DFT results

| formula | case | method | remark | only stable charge state within the gap of amorphous In2O3 [e] |
|---|---|---|---|---|
| C on O's site with added F near the interface of amorphous HfO2 on amorphous In2O3 | 6.4 Å into the amorphous In2O3 from interface 1 | HSE | one site in one model; shallow levels aren't counted; includes a wider rearrangement of the stack | 3 |